compound & system & method & remark & molecular adsorption energy (negative if bound) [eV] \\
\hline
amorphous SiO2 with 4.1 OH per nm² & bis(tert-butylimido)bis(dimethylamido)molybdenum adsorbed on a full inhibitor layer of acetic acid (bound by AcOH + OH* → C2H3O2* + H2O; 3.4 per nm²), less one molecule per cell,, 1.45 nm² cell & r2SCAN+rVV10 & not checked against measurements; one patch of a glass that a learned potential made; the slab has a lower form & -0.95 \\